When thermal atomic layer deposition of Mo on Mo(110) from Mo(C6H6)(CO)3 and H2O, with Mo(C6H6)(CO)3 dosed first (doses: 10 Pa for 2 s then 100 Pa for 10 s, with 5 s purges) is calculated with a mean-field microkinetic model on rev-vdW-DF2 (worse than guessing on published processes) (remark: this model missed its lab check; the model has no sink for the precursor's carbon, so any that stays limits growth; saturation is unsure, as dense layers rebuild the surface; no growth of Mo, with solid C favoured; that may be false, as this functional puts deposition too far uphill), the net Mo growth per cycle at 200 °C is 0.0066 atoms/nm².